Relaxed structures from a DFT study of these cases:
- an O vacancy with added H near the interface of monoclinic HfO2(001) on amorphous SiO2
- an O vacancy near the interface of monoclinic HfO2(001) on amorphous SiO2

They can include metastable forms and reference structures, such as a clean host or a free molecule. Learned potentials proposed many of the starting structures, and made any amorphous part.

A periodic cell (HHf50O177Si39, charge -1), relaxed in r2SCAN:
267
Lattice="11.4649 0 0 0.1224 11.5557 0 0 0 26.6217" pbc="T T T"
O 10.493 1.843 0.098
O 0.521 4.096 0.052
O 2.869 8.659 0.077
O 7.93 8.851 0.111
O 3.45 11.338 0.078
O 1.161 6.742 0.197
O 6.154 4.187 0.299
O 2.766 2.316 0.493
O 9.633 5.314 0.524
O 0.576 9.324 0.503
O 7.444 0.271 0.608
O 5.45 7.043 0.737
Hf 5.669 11.423 0.709
Hf 3.544 6.802 0.956
Hf 9.987 9.031 0.984
Hf 0.773 2.251 1.228
Hf 7.755 4.506 1.253
Hf 9.112 0.802 1.403
Hf 4.729 3.213 1.393
Hf 2.404 10.114 1.545
Hf 0.125 5.601 1.594
O 3.616 4.92 1.743
Hf 6.816 7.997 1.689
O 1.19 0.331 1.759
O 8.31 2.702 1.803
O 5.865 9.747 1.892
O 10.622 7.369 1.999
O 5.469 1.458 2.351
O 10.123 10.702 2.384
O 0.907 3.788 2.543
O 7.741 6.18 2.466
O 3.289 8.37 2.552
O 10.81 1.76 2.735
O 8.608 8.68 2.724
O 6.291 4.029 2.824
O 1.679 6.285 2.811
O 3.863 10.981 2.759
O 3.538 2.869 3.212
O 10.319 5.133 3.23
O 1.241 9.751 3.249
O 8.132 0.571 3.272
O 5.871 7.589 3.489
Hf 0.213 0.02 3.651
Hf 7.147 2.312 3.701
Hf 2.62 4.636 3.706
Hf 9.483 6.989 3.732
Hf 4.834 9.369 3.756
Hf 3.975 1.071 4.028
Hf 1.773 7.952 4.129
Hf 8.662 10.315 4.104
Hf 10.859 3.374 4.167
Hf 6.316 5.703 4.195
O 1.937 0.8 4.393
O 8.858 3.05 4.506
O 4.319 5.39 4.484
O 6.652 10.031 4.461
O 11.226 7.565 4.558
O 5.861 1.342 5.022
O 10.546 10.58 5.025
O 1.317 3.659 5.098
O 8.22 5.948 5.121
O 3.643 8.268 5.149
O 11.157 1.494 5.327
O 4.373 10.748 5.341
O 6.608 3.802 5.387
O 2.062 6.102 5.412
O 8.954 8.409 5.383
O 3.591 2.078 5.877
O 1.355 9.011 5.881
O 8.275 11.332 5.906
O 10.505 4.398 5.963
O 5.948 6.613 6.053
Hf 1.596 1.754 6.287
Hf 10.856 8.62 6.348
Hf 6.281 10.954 6.321
Hf 8.481 4.086 6.363
Hf 3.918 6.367 6.405
Hf 9.899 0.443 6.691
Hf 5.316 2.76 6.719
Hf 0.792 5.076 6.807
Hf 7.662 7.385 6.847
Hf 3.104 9.667 6.751
O 2.146 11.474 7.028
O 8.975 2.261 7.135
O 6.722 9.158 7.127
O 4.392 4.547 7.157
O 11.324 6.86 7.232
O 6.222 1.067 7.648
O 10.848 10.299 7.613
O 1.655 3.352 7.712
O 3.996 7.981 7.747
O 8.577 5.661 7.779
O 0.086 1.298 7.937
O 4.784 10.557 7.925
O 7.018 3.634 7.996
O 2.466 5.914 8.043
O 9.366 8.19 8.041
O 1.911 9.308 8.428
O 8.803 0.089 8.486
O 4.244 2.408 8.503
O 11.16 4.697 8.629
O 6.646 7.026 8.702
Hf 7.9 1.874 8.895
Hf 1.074 11.107 8.853
Hf 3.327 4.21 8.994
Hf 10.254 6.515 9.083
Hf 5.558 8.846 9.076
Hf 4.684 0.586 9.278
Hf 9.369 9.852 9.316
Hf 0.166 2.876 9.375
Hf 7.096 5.222 9.44
Hf 2.581 7.653 9.462
O 2.684 0.25 9.667
O 7.382 9.545 9.715
O 9.641 2.412 9.877
O 5.119 4.804 9.888
O 0.53 7.104 9.919
O 6.567 0.795 10.245
O 11.253 10.099 10.174
O 2.019 3.132 10.31
O 8.981 5.349 10.408
O 4.502 7.508 10.4
O 0.464 0.969 10.55
O 7.342 3.257 10.532
O 2.835 5.531 10.663
O 9.663 7.889 10.754
O 4.317 1.693 11.038
O 2.082 8.839 11.11
O 8.986 10.965 11.074
O 11.254 3.847 11.271
Hf 2.346 1.164 11.523
O 6.755 6.084 11.546
Hf 9.218 3.617 11.576
Hf 4.729 5.882 11.645
Hf 7.095 10.383 11.559
Hf 0.132 8.211 11.69
Hf 3.91 9.429 11.669
Hf 6.137 2.173 11.77
Hf 10.759 11.495 11.803
Hf 1.564 4.561 12.03
O 3.35 11.185 12.343
Hf 8.436 7.007 12.378
O 5.05 3.816 12.549
O 7.597 8.778 12.514
O 1.48 6.857 12.576
O 11.019 9.808 12.699
O 9.653 1.553 12.83
O 2.543 2.857 12.848
O 7.164 0.608 12.881
O 4.054 7.674 12.94
O 7.638 3.012 13.036
O 0.791 0.587 13.102
O 9.358 4.91 13.107
O 10.497 7.043 13.188
O 3.293 5.358 13.308
O 5.541 10.313 13.329
Si 3.99 3.086 13.545
O 4.766 1.546 13.609
Si 8.243 1.629 13.628
Si 2.761 6.882 13.561
O 0.489 4.752 13.677
H 6.027 9.62 13.816
Si 10.602 5.555 13.943
Si 4.955 0.07 14.316
O 1.625 9.819 14.268
O 8.079 6.877 14.384
Si 0.839 11.264 14.444
O 10.785 11.011 15.019
O 3.861 3.426 15.079
O 2.351 7.409 15.054
O 3.876 11.022 15.146
O 8.185 1.616 15.262
O 6.079 0.242 15.449
Si 1.609 8.774 15.514
O 8.944 9.107 15.54
O 10.413 5.377 15.555
O 1.472 0.405 15.732
Si 8.233 7.644 15.765
O 11.512 8.606 15.893
Si 10.352 9.756 15.962
Si 6.888 1.385 16.244
O 6.02 2.756 16.436
O 6.764 7.874 16.395
Si 2.828 11.111 16.358
Si 4.609 3.576 16.483
O 4.76 5.164 16.729
O 2.379 9.581 16.717
O 9.029 6.903 17.002
Si 10.257 5.856 17.083
O 10.256 10.309 17.468
O 3.356 0.312 17.617
O 3.567 2.975 17.553
O 0.151 6.581 17.59
O 4.571 7.715 17.64
O 7.208 0.791 17.715
Si 6.083 8.322 17.773
Si 4.203 6.148 17.895
O 6.315 9.911 17.867
O 2.626 5.985 18.11
O 10.016 4.69 18.234
Si 3.076 1.708 18.403
O 1.5 1.778 18.719
Si 7.041 11.083 18.717
Si 1.214 6.364 18.777
Si 10.086 10.578 19.036
O 4.996 5.65 19.214
O 6.656 7.697 19.17
O 8.488 10.679 19.349
O 10.763 0.372 19.414
O 1.368 7.708 19.644
O 3.982 1.729 19.722
Si 10.712 4.387 19.7
O 0.67 5.167 19.722
Si 0.38 1.482 19.855
O 10.776 9.378 19.887
O 5.963 11.382 19.884
O 10.988 2.833 20.017
Si 6.143 6.429 20.035
O 7.389 5.459 20.315
Si 0.749 8.92 20.489
O 1.837 10.133 20.451
Si 4.836 0.785 20.707
O 9.804 4.894 20.945
O 1.186 1.005 21.202
O 5.858 1.717 21.526
O 5.448 6.822 21.456
Si 8.33 5.038 21.562
Si 2.204 11.243 21.593
O 3.812 11.547 21.574
O 5.22 4.199 21.972
O 0.551 8.489 22.041
O 7.753 3.617 22.154
Si 6.252 3.017 22.382
Si 5.022 5.705 22.554
O 8.285 6.225 22.686
O 1.712 10.613 23.023
O 3.531 5.838 23.093
Si 0.735 9.338 23.408
O 5.995 5.841 23.838
O 6.063 2.501 23.911
O 10.759 9.82 23.932
Si 7.38 6.626 23.995
O 10.118 0.707 24.321
O 7.087 8.185 24.259
O 11.233 2.99 24.412
O 1.695 4.695 24.357
O 8.265 10.418 24.492
O 3.533 1.449 24.58
Si 3.205 5.194 24.56
O 1.322 8.406 24.587
O 10.693 5.505 24.75
Si 9.794 10.771 24.798
Si 4.804 2.451 24.908
O 4.135 3.911 24.918
Si 0.32 4.367 25.067
Si 11.089 1.613 25.201
O 8.135 6.039 25.304
Si 7.256 9.431 25.307
O 1.124 1.058 25.637
O 3.44 6.247 25.7
O 5.926 10.219 25.722
Si 9.678 6.229 25.777
Si 2.752 1.105 25.968
O 10.131 7.739 25.992
Si 1.368 8.226 26.192
O 5.213 1.854 26.374
O 9.967 10.771 26.41

A periodic cell (HHf50O177Si39, charge +3), relaxed in HSE06:
267
Lattice="11.4649 0 0 0.1224 11.5557 0 0 0 26.6217" pbc="T T T"
O 0.525 4.117 0.04
O 10.487 1.868 0.082
O 2.889 8.685 0.08
O 7.947 8.878 0.095
O 3.45 11.36 0.114
O 1.217 6.771 0.24
O 6.112 4.189 0.304
O 2.774 2.334 0.507
O 9.637 5.328 0.546
O 0.597 9.338 0.504
O 7.454 0.314 0.577
Hf 5.699 11.432 0.593
O 5.494 7.057 0.719
Hf 3.583 6.825 0.874
Hf 10.001 9.055 0.94
Hf 0.772 2.28 1.192
Hf 7.724 4.549 1.218
Hf 9.117 0.841 1.363
Hf 4.686 3.229 1.359
Hf 2.398 10.133 1.542
Hf 0.123 5.629 1.564
Hf 6.815 8.066 1.655
O 1.186 0.356 1.781
O 8.286 2.745 1.804
O 3.596 4.973 1.768
O 5.825 9.798 1.886
O 10.632 7.405 2.017
O 5.447 1.51 2.369
O 10.112 10.749 2.389
O 0.891 3.824 2.532
O 7.732 6.226 2.463
O 3.265 8.395 2.575
O 10.807 1.8 2.724
O 8.606 8.723 2.72
O 6.288 4.086 2.822
O 3.808 10.995 2.846
O 1.617 6.307 2.883
O 8.109 0.602 3.243
O 3.504 2.899 3.204
O 10.305 5.165 3.233
O 1.22 9.777 3.272
O 5.855 7.634 3.467
Hf 0.204 0.047 3.616
Hf 7.125 2.337 3.634
Hf 2.608 4.671 3.672
Hf 9.492 7.015 3.679
Hf 4.818 9.399 3.742
Hf 3.954 1.118 4.004
Hf 10.841 3.407 4.119
Hf 6.299 5.755 4.141
Hf 1.754 7.984 4.114
Hf 8.652 10.366 4.053
O 1.916 0.852 4.42
O 8.835 3.074 4.518
O 4.304 5.434 4.51
O 6.639 10.079 4.48
O 11.213 7.61 4.591
O 5.84 1.384 5.04
O 10.516 10.606 5.036
O 1.273 3.7 5.101
O 8.198 5.98 5.122
O 3.62 8.318 5.185
O 11.126 1.522 5.327
O 6.584 3.866 5.385
O 8.943 8.431 5.394
O 4.379 10.769 5.424
O 2.051 6.14 5.466
O 3.57 2.156 5.875
O 1.351 9.04 5.943
O 8.258 11.416 5.874
O 10.478 4.445 5.955
O 5.943 6.721 6.026
Hf 1.573 1.821 6.242
Hf 8.476 4.107 6.306
Hf 10.847 8.674 6.323
Hf 6.291 11.046 6.273
Hf 3.917 6.439 6.354
Hf 9.888 0.473 6.648
Hf 5.286 2.862 6.658
Hf 7.713 7.377 6.743
Hf 0.739 5.137 6.777
Hf 3.078 9.724 6.753
O 2.121 11.514 7.042
O 6.79 9.217 7.137
O 8.947 2.281 7.159
O 4.391 4.67 7.205
O 11.263 6.925 7.283
O 10.814 10.348 7.632
O 6.157 1.167 7.667
O 1.622 3.447 7.723
O 8.545 5.711 7.781
O 3.973 8.009 7.819
O 0.065 1.359 7.928
O 7.007 3.674 7.985
O 2.4 6.017 8.123
O 9.288 8.235 8.117
O 4.806 10.577 8.072
O 8.68 0.062 8.472
O 4.202 2.559 8.461
O 11.086 4.755 8.622
O 1.952 9.371 8.552
O 6.567 7.006 8.67
Hf 7.879 1.885 8.843
Hf 5.678 8.791 8.815
Hf 1.036 11.2 8.831
Hf 3.303 4.345 8.986
Hf 10.187 6.537 9.08
Hf 4.61 0.801 9.199
Hf 0.143 2.96 9.339
Hf 9.333 9.905 9.32
Hf 7.056 5.187 9.393
Hf 2.421 7.678 9.506
O 2.686 0.338 9.614
O 9.616 2.428 9.846
O 5.114 4.848 9.988
O 0.494 7.135 9.973
O 7.226 9.494 9.973
O 11.167 10.233 10.134
O 1.995 3.311 10.312
O 6.4 0.623 10.357
O 8.842 5.341 10.439
O 0.466 1.054 10.527
O 7.275 3.171 10.505
O 4.392 8.639 10.452
O 2.963 5.769 10.726
O 9.647 7.797 10.853
O 4.277 1.816 10.979
O 8.976 11.036 11.111
O 11.207 3.9 11.233
O 1.955 8.779 11.272
Hf 2.317 1.261 11.472
Hf 9.197 3.556 11.547
O 6.646 6.251 11.652
Hf 7.201 10.485 11.704
Hf 6.106 2.115 11.818
Hf 4.751 5.668 11.848
Hf 11.499 8.114 11.843
Hf 10.798 11.535 11.807
Hf 1.511 4.583 12.056
Hf 3.613 9.35 12.159
O 3.187 11.205 12.188
Hf 8.461 6.829 12.439
O 5.037 3.78 12.643
O 1.444 6.72 12.668
O 10.984 9.805 12.662
O 9.668 1.639 12.807
O 2.515 2.846 12.837
O 7.967 8.904 12.769
O 7.245 0.653 12.924
O 7.626 3.042 13.011
O 3.998 7.48 13.02
O 5.507 10.447 12.969
O 0.785 0.53 13.071
O 9.322 4.93 13.062
O 10.509 6.981 13.321
O 3.232 5.196 13.399
O 4.744 1.493 13.541
Si 3.935 3.003 13.613
Si 8.287 1.714 13.675
O 0.409 4.603 13.669
Si 2.704 6.7 13.684
H 8.245 9.087 13.689
Si 10.568 5.45 14.013
O 1.694 9.672 14.169
Si 5.195 11.527 14.189
O 8.05 6.829 14.392
Si 0.905 11.164 14.395
O 3.995 10.838 14.982
O 10.877 10.925 15.01
O 3.802 3.277 15.141
O 2.347 7.301 15.128
O 6.159 0.213 15.334
O 8.211 1.661 15.282
O 9.021 9.011 15.413
Si 1.665 8.713 15.538
O 1.629 0.314 15.585
O 10.355 5.215 15.584
Si 8.271 7.574 15.799
O 0.116 8.579 15.913
Si 10.39 9.694 15.967
Si 6.89 1.342 16.241
Si 2.993 11.055 16.243
O 6 2.693 16.408
O 6.833 7.842 16.425
Si 4.596 3.514 16.527
O 2.493 9.554 16.644
O 4.739 5.11 16.677
O 9.126 6.867 16.983
Si 10.295 5.752 17.121
O 3.518 0.329 17.436
O 10.193 10.22 17.447
O 0.236 6.431 17.527
O 3.584 2.96 17.63
O 4.618 7.645 17.62
O 7.189 0.718 17.686
Si 6.111 8.276 17.795
Si 4.255 6.083 17.9
O 6.306 9.867 17.861
O 2.688 5.932 18.164
O 10.018 4.632 18.275
Si 3.117 1.614 18.372
O 1.537 1.569 18.635
Si 7.041 11.024 18.725
Si 1.25 6.279 18.784
Si 10.079 10.512 19.034
O 5.12 5.564 19.154
O 6.707 7.654 19.169
O 8.489 10.627 19.337
O 10.77 0.299 19.362
O 1.331 7.644 19.617
O 3.984 1.581 19.701
Si 10.75 4.3 19.726
O 0.691 5.101 19.728
Si 0.419 1.374 19.804
O 10.776 9.316 19.867
O 5.993 11.31 19.907
O 11.071 2.748 19.953
Si 6.214 6.37 20.022
O 7.47 5.429 20.33
O 1.85 10.039 20.448
Si 0.741 8.85 20.485
Si 4.846 0.693 20.724
O 9.851 4.764 20.986
O 1.214 0.915 21.155
O 5.471 6.767 21.411
O 5.839 1.662 21.53
Si 8.375 4.956 21.581
Si 2.222 11.159 21.574
O 3.829 11.453 21.587
O 5.244 4.16 21.962
O 0.527 8.437 22.041
O 7.762 3.544 22.15
Si 6.258 2.963 22.363
Si 5.046 5.67 22.518
O 8.332 6.131 22.722
O 1.714 10.559 23.01
O 3.552 5.805 23.054
Si 0.736 9.297 23.392
O 5.998 5.838 23.817
O 6.054 2.472 23.903
Si 7.4 6.582 23.983
O 10.777 9.797 23.951
O 7.15 8.153 24.238
O 10.152 0.705 24.306
O 1.694 4.73 24.35
O 11.252 3 24.4
Si 3.217 5.188 24.515
O 8.286 10.425 24.473
O 3.521 1.434 24.584
O 1.323 8.383 24.592
O 10.686 5.508 24.761
Si 9.815 10.775 24.772
Si 4.792 2.443 24.879
O 4.115 3.895 24.924
Si 0.325 4.38 25.045
Si 11.096 1.629 25.183
O 8.12 6.023 25.339
Si 7.291 9.412 25.253
O 1.125 1.103 25.694
O 3.469 6.242 25.662
O 5.954 10.192 25.684
Si 9.668 6.219 25.78
Si 2.76 1.12 25.978
O 10.141 7.72 26.027
Si 1.39 8.241 26.185
O 5.191 1.851 26.362
O 9.971 10.79 26.4

A periodic cell (HHf50O177Si39, charge +2, net moment 1 μB), relaxed in HSE06:
267
Lattice="11.4649 0 0 0.1224 11.5557 0 0 0 26.6217" pbc="T T T"
O 0.534 4.093 0.048
O 10.499 1.845 0.1
O 2.891 8.659 0.087
O 7.949 8.854 0.104
O 3.459 11.338 0.114
O 1.205 6.748 0.227
O 6.137 4.163 0.31
O 2.786 2.31 0.514
O 9.639 5.305 0.537
O 0.6 9.316 0.51
O 7.464 0.283 0.603
Hf 5.704 11.416 0.629
O 5.48 7.029 0.744
Hf 3.57 6.796 0.906
Hf 10.007 9.028 0.956
Hf 0.786 2.248 1.207
Hf 7.744 4.511 1.234
Hf 9.13 0.808 1.387
Hf 4.707 3.204 1.373
Hf 2.408 10.107 1.549
Hf 0.128 5.6 1.57
Hf 6.821 8.029 1.666
O 1.197 0.329 1.79
O 8.303 2.708 1.816
O 3.606 4.929 1.765
O 5.837 9.762 1.891
O 10.633 7.371 2.016
O 5.459 1.472 2.369
O 10.124 10.713 2.403
O 0.9 3.793 2.538
O 7.74 6.19 2.467
O 3.277 8.367 2.572
O 10.82 1.764 2.738
O 8.614 8.689 2.725
O 6.298 4.045 2.826
O 3.826 10.966 2.84
O 1.644 6.281 2.853
O 3.521 2.864 3.219
O 10.317 5.131 3.234
O 8.131 0.57 3.271
O 1.231 9.746 3.271
O 5.879 7.604 3.484
Hf 0.211 0.012 3.637
Hf 7.136 2.303 3.657
Hf 2.612 4.636 3.678
Hf 9.495 6.982 3.693
Hf 4.829 9.365 3.75
Hf 3.964 1.079 4.02
Hf 10.848 3.369 4.136
Hf 1.76 7.949 4.115
Hf 8.662 10.324 4.078
Hf 6.31 5.715 4.152
O 1.927 0.802 4.43
O 8.845 3.042 4.521
O 4.314 5.407 4.486
O 6.649 10.052 4.476
O 11.219 7.577 4.585
O 5.852 1.341 5.041
O 1.286 3.655 5.102
O 8.21 5.943 5.126
O 10.532 10.567 5.055
O 3.625 8.274 5.166
O 11.138 1.479 5.344
O 6.595 3.813 5.385
O 2.056 6.093 5.434
O 8.947 8.397 5.39
O 4.389 10.728 5.418
O 3.582 2.09 5.891
O 1.356 9.001 5.933
O 8.273 11.341 5.916
O 10.485 4.4 5.961
O 5.951 6.641 6.037
Hf 1.584 1.764 6.264
Hf 8.478 4.068 6.325
Hf 3.923 6.385 6.349
Hf 10.849 8.642 6.331
Hf 6.297 10.986 6.294
Hf 9.9 0.431 6.692
Hf 5.304 2.799 6.675
Hf 3.087 9.675 6.749
Hf 0.755 5.086 6.77
Hf 7.707 7.346 6.762
O 6.737 9.146 7.123
O 2.142 11.475 7.068
O 8.955 2.242 7.158
O 4.365 4.585 7.159
O 11.286 6.878 7.258
O 6.175 1.098 7.667
O 1.629 3.388 7.716
O 10.847 10.299 7.659
O 8.565 5.665 7.786
O 3.982 7.974 7.772
O 0.084 1.305 7.953
O 7.008 3.64 7.993
O 2.417 5.953 8.066
O 9.318 8.205 8.085
O 4.795 10.52 8.076
O 8.752 0.055 8.523
O 4.23 2.488 8.493
O 1.982 9.32 8.531
O 11.125 4.721 8.626
O 6.636 7.011 8.663
Hf 7.889 1.867 8.871
Hf 5.668 8.76 8.883
Hf 1.063 11.136 8.867
Hf 3.297 4.266 8.964
Hf 10.218 6.513 9.062
Hf 4.636 0.718 9.236
Hf 0.154 2.911 9.357
Hf 7.083 5.191 9.418
Hf 9.352 9.845 9.36
Hf 2.458 7.586 9.455
O 2.702 0.265 9.67
O 9.622 2.424 9.867
O 5.091 4.899 9.894
O 7.282 9.534 9.857
O 0.497 7.128 9.952
O 11.208 10.155 10.193
O 6.5 0.744 10.302
O 2.005 3.224 10.303
O 8.922 5.381 10.444
O 4.416 7.931 10.406
O 0.469 1.002 10.55
O 7.314 3.243 10.514
O 2.861 5.657 10.661
O 9.642 7.895 10.812
O 4.299 1.717 11.024
O 11.234 3.876 11.246
O 2.079 8.826 11.161
O 8.966 10.949 11.166
Hf 2.32 1.217 11.527
O 6.701 6.149 11.546
Hf 9.222 3.578 11.569
Hf 7.082 10.57 11.601
Hf 4.717 5.862 11.687
Hf 6.109 2.213 11.81
Hf 0.107 8.218 11.764
Hf 10.777 11.533 11.843
Hf 3.828 9.392 11.927
Hf 1.544 4.594 12.025
O 3.12 11.145 12.273
Hf 8.503 6.864 12.351
O 5.015 3.87 12.534
O 7.527 8.771 12.541
O 1.468 6.834 12.606
O 11.007 9.828 12.706
O 9.644 1.658 12.8
O 2.534 2.893 12.833
O 7.215 0.708 12.882
O 7.626 3.091 13.029
O 4.011 7.655 13.02
O 5.499 10.509 13.031
O 0.745 0.604 13.123
O 9.341 4.959 13.07
O 10.517 7.027 13.215
O 3.278 5.344 13.307
H 7.209 8.745 13.452
O 4.763 1.592 13.563
Si 3.968 3.11 13.567
O 0.461 4.709 13.65
Si 2.713 6.836 13.633
Si 8.261 1.737 13.664
Si 10.601 5.529 13.968
Si 5.04 0.054 14.212
O 1.629 9.78 14.248
O 8.066 6.964 14.324
Si 0.865 11.249 14.459
O 3.952 10.993 15.03
O 10.823 11.006 15.046
O 3.852 3.447 15.088
O 2.318 7.381 15.095
O 6.154 0.259 15.342
O 8.202 1.696 15.274
O 10.394 5.306 15.546
O 9.005 9.083 15.523
Si 1.641 8.787 15.554
O 1.567 0.391 15.677
Si 8.268 7.638 15.774
O 0.098 8.648 15.972
Si 10.377 9.768 16.015
Si 6.887 1.385 16.239
Si 2.949 11.118 16.287
O 5.993 2.733 16.417
O 6.807 7.857 16.396
Si 4.599 3.574 16.509
O 4.767 5.158 16.731
O 2.493 9.599 16.672
O 9.069 6.859 16.959
Si 10.281 5.798 17.091
O 3.479 0.35 17.512
O 0.194 6.508 17.538
O 10.226 10.325 17.496
O 3.55 2.985 17.565
O 4.61 7.696 17.631
O 7.196 0.762 17.685
Si 6.116 8.302 17.779
Si 4.23 6.14 17.915
O 6.344 9.888 17.857
O 2.655 5.994 18.129
O 10.03 4.656 18.239
Si 3.102 1.677 18.383
O 1.527 1.649 18.683
Si 7.042 11.068 18.718
Si 1.227 6.348 18.77
Si 10.075 10.581 19.075
O 5.038 5.632 19.212
O 6.697 7.671 19.162
O 10.757 0.365 19.442
O 8.48 10.69 19.368
O 1.328 7.709 19.608
O 3.991 1.69 19.706
Si 10.742 4.357 19.705
O 0.678 5.168 19.72
Si 0.415 1.442 19.85
O 10.761 9.373 19.906
O 5.959 11.359 19.87
O 11.067 2.816 19.989
Si 6.184 6.41 20.036
O 7.424 5.439 20.32
Si 0.736 8.904 20.491
O 1.835 10.104 20.455
Si 4.839 0.755 20.703
O 9.826 4.834 20.949
O 1.213 0.978 21.2
O 5.481 6.804 21.45
O 5.857 1.69 21.52
Si 8.355 4.99 21.561
Si 2.219 11.212 21.588
O 3.824 11.514 21.569
O 5.247 4.181 21.972
O 0.551 8.465 22.044
O 7.768 3.574 22.148
Si 6.266 2.985 22.366
Si 5.049 5.688 22.538
O 8.316 6.165 22.701
O 1.728 10.586 23.023
O 3.554 5.811 23.076
Si 0.755 9.316 23.401
O 6.003 5.837 23.836
O 6.063 2.473 23.901
Si 7.401 6.592 23.982
O 10.791 9.8 23.959
O 7.14 8.158 24.247
O 10.151 0.696 24.326
O 11.253 2.983 24.412
O 1.708 4.698 24.355
Si 3.225 5.174 24.532
O 8.295 10.412 24.488
O 3.533 1.423 24.59
O 1.34 8.391 24.594
O 10.705 5.495 24.763
Si 9.822 10.764 24.791
Si 4.807 2.431 24.886
O 4.131 3.884 24.929
Si 0.337 4.361 25.055
Si 11.103 1.614 25.2
O 8.138 6.021 25.319
Si 7.293 9.407 25.273
O 1.135 1.085 25.696
O 3.465 6.222 25.684
O 5.96 10.19 25.7
Si 9.68 6.207 25.777
Si 2.773 1.101 25.983
O 10.147 7.709 26.024
Si 1.393 8.223 26.188
O 5.207 1.833 26.365
O 9.979 10.77 26.416
